Q: What does r2SCAN meta-GGA give for Hf₂STe₃ (Pm, #6)?
A: The mean density of states in a window of roughly ±0.4 eV centred on EF is 0.148 states/eV per atom.

Task: estimate the r2SCAN meta-GGA result for a (110)-cut slab of MoCr (~10 Å thick).
Answer: mean density of states in a window of roughly ±0.2 eV centred on EF 0.854 states/eV per atom

Task: estimate the DSH result for a vanadium atom occupying a Si lattice site in X1-lanthanum monosilicate (1 in every 4 substituted).
Answer: theoretical largest eigenvalue gap in the neighborhood of the Fermi level 5.955 eV, theoretical energy separation between the highest filled and lowest empty states 5.955 eV, net spin magnetisation per cell 1 Bohr magnetons and maximum local spin moment 0.790 Bohr magnetons
As measured, La2SiO5 (P21/c) has an optical gap of 4.94 eV (undoped, indirect-allowed Tauc plot, diffuse reflectance).

Q: What does HISS give for Ti2W4CN5 (P3m1)?
A: The mean density of states in a window of roughly ±0.4 eV centred on EF is 0.297 states/eV per atom.

Task: estimate the HSE06 hybrid DFT result for MgZnSSe (Pm).
Answer: theoretical largest eigenvalue gap in the neighborhood of the Fermi level 3.055 eV and theoretical energy separation between the highest filled and lowest empty states 3.055 eV

Task: estimate the HSE06 hybrid DFT result for Fe substituting for Cr (site 1 of 2) in CaCrF5 (C2/m) (1 in 4).
Answer: theoretical largest eigenvalue gap in the neighborhood of the Fermi level 3.771 eV, theoretical energy separation between the highest filled and lowest empty states 3.771 eV, net spin magnetisation per cell 2 Bohr magnetons and maximum local spin moment 4.366 Bohr magnetons

Task: estimate the PBEsol+DMFT result for Ti2Co3Al2 (R3m).
Answer: maximum long-time d-shell magnetic moment in the paramagnetic phase 0.447 Bohr magnetons, maximum short-time (τ = 0) d-shell moment 1.657 Bohr magnetons and effective mass enhancement 1.573

Task: estimate the HSEsol result for a (11-20)-cut slab of Rb₃HCl₂ (~9 Å slab cut parallel to {110} of the cubic parent structure, with Tl occupying the outermost Rb sites).
Answer: electron affinity 1.03 eV

Task: estimate the HSE06 hybrid DFT result for Te substituting for S in LiTlSSe (C2) (1 in 10).
Answer: theoretical largest eigenvalue gap in the neighborhood of the Fermi level 1.672 eV and theoretical energy separation between the highest filled and lowest empty states 1.672 eV

Task: estimate the r2SCAN meta-GGA result for the (100) surface of Nb2WMo4 (Fmm2) (7.9 Å film).
Answer: mean density of states in a window of roughly ±0.2 eV centred on EF 0.839 states/eV per atom

Q: What does r²SCAN+D3(BJ)-ATM give for Sn4S3SeTe4 (P3m1)?
A: The mean density of states in a window of roughly ±0.4 eV centred on EF is 0.248 states/eV per atom.

Task: estimate the r2SCAN meta-GGA result for a Ge atom occupying an As lattice site (Ge_As) in La₂Ir₄AsP₃ (P-4m2, #115) (1 in every 4 substituted).
Answer: unit-cell parameter a 4.214 Å, c 9.781 Å, average of the 4 shortest interatomic distances from the doping site 2.422 Å and lattice volume change on a per-atom basis -0.110 %

Q: What does DFT (PBEsol) give for a neutral Fe-on-P antisite in ThFe4P12 (Im-3) (34-atom cell)?
A: The theoretical largest eigenvalue gap in the neighborhood of the Fermi level is 0.244 eV and the theoretical energy separation between the highest filled and lowest empty states is 0.244 eV.

Task: estimate the HSE06 hybrid DFT result for Al₃GaAs₃Sb (Cm, #8).
Answer: mixing energy relative to Ga₄As₃Sb and Al₄As₃Sb in the Pm structure 1.318 meV atom⁻¹

Task: estimate the MACE-MPA-0 (machine-learned potential) result for a Pt atom occupying a Si lattice site (Pt_Si) in pyrite-type SiN₂ (1 in every 8 substituted).
Answer: ΔE_sub 3.62 eV

Task: estimate the HSE06 hybrid DFT result for the (100) surface plane of Ru₂CoNiAl₄ (I4/mmm, #139) (6.2 Å thick).
Answer: mean density of states in a window of roughly ±0.2 eV centred on EF 0.316 states/eV per atom

Q: What does PBEsol+DMFT give for Mn2CoZn (P4mm)?
A: The maximum long-time d-shell magnetic moment in the paramagnetic phase is 1.905 Bohr magnetons and the maximum short-time (τ = 0) d-shell moment is 2.627 Bohr magnetons.

Q: What does HSE06 hybrid DFT give for the (001) surface plane of Sr₂Ag (C2/m, #12) (7.5 Å thick) (remark: doubtful: it includes the strain energy of another functional's geometry)?
A: The surface energy per unit area is 0.44 J/m2.

Task: estimate the HSE06 hybrid DFT result for a S atom occupying an O lattice site (S_O) (site 2 of 3) in alpha-BaZrP₂O₈ (1 in every 32 substituted).
Answer: ΔE_sub 2.75 eV

Q: What does r2SCAN meta-GGA give for the (100) surface plane of SrCu₃Ge₂ (C2/m, #12) (21.3 Å thick)?
A: The mean nearest-neighbour (NN) spacing is 2.553 Å, the geometric slab thickness excluding atomic radii is 19.76 Å and the shortest interatomic distance is 2.378 Å.

Q: What does HSE06+D3(BJ) give for a two-dimensional structure of Li₂HOCl (P4mm, #99) (thickness of 2 layers)?
A: The theoretical Eg (direct) is 1.196 eV.

Task: estimate the HSE06 hybrid DFT result for a neutral vacancy on the Zn sublattice (V_Zn) in ScPdZn₄ (F-43m, #216) (calculated in a cell of 24 atoms) (remark: doubtful).
Answer: mean density of states in a window of roughly ±0.4 eV centred on EF 0.445 states/eV per atom

Task: estimate the MACE-MPA-0 (machine-learned potential) result for neutral Mn on the Au site (Mn_Au) (14-fold site) in Mn₂Au₃ (Fmmm, #69) (30-site supercell, μ_Mn at the Mn-rich limit).
Answer: E_form 0.86 eV

Task: estimate the PET-OMat-S (machine-learned potential) result for AgGa₂AsS₂ (F222, #22).
Answer: bulk modulus K 59 GPa

Q: What does r2SCAN meta-GGA give for a neutral vacancy on the Ta sublattice (V_Ta) (14-fold site) in Ta₈Pt (I4/mmm, #139) (calculated in a cell of 27 atoms)?
A: The mean outward relaxation of the nearest neighbours around the defect is -0.029 Å and the largest displacement of a host atom is 0.173 Å.

Task: estimate the DFT (PBEsol) result for a neutral vacancy on the Zn sublattice (V_Zn) (site 2 of 4) in ScHf₃Zn₈ (P3m1, #156) (36-atom supercell, referenced to the pure elements).
Answer: E_form 2.07 eV

Task: estimate the r2SCAN meta-GGA result for an I atom occupying a Po lattice site (I_Po) in Ba₂CdPoO₆ (Fm-3m, #225) (1 in every 4 substituted).
Answer: unit-cell parameter a 8.530 Å, average of the 6 shortest interatomic distances from the doping site 1.896 Å and lattice volume change on a per-atom basis -0.343 %

Task: estimate the PBEsol+DMFT result for the (10-10) surface of Nb2Cu3Al (P63/mmc) (4.3 Å film).
Answer: maximum long-time d-shell magnetic moment in the paramagnetic phase 0.203 Bohr magnetons, maximum short-time (τ = 0) d-shell moment 1.801 Bohr magnetons and effective mass enhancement 1.129

Task: estimate the rMS-RPBEl result for the (100) surface plane of CaCo₂B₂N (I4/mmm, #139) (6.9 Å thick) (remark: doubtful: it includes the strain energy of another functional's geometry).
Answer: surface energy per unit area 1.90 J/m2

Task: estimate the DFT-LDA result for a (100)-cut slab of TiPd (roughly 11 Å in thickness, outermost Pd sites occupied by Pt).
Answer: work function Φ 4.37 eV

Task: estimate the PBEsol+DMFT result for a Ti atom occupying an Ag lattice site (Ti_Ag) (6-fold site) in Ag₄TeO₄S (P2₁3, #198) (1 in every 16 substituted).
Answer: maximum long-time d-shell magnetic moment in the paramagnetic phase 1.056 Bohr magnetons and maximum short-time (τ = 0) d-shell moment 1.588 Bohr magnetons

Q: What does HSE06 hybrid DFT give for the (100) surface of Ir3Pt (I4/mmm) (7.7 Å film)?
A: The mean density of states in a window of roughly ±0.2 eV centred on EF is 1.093 states/eV per atom.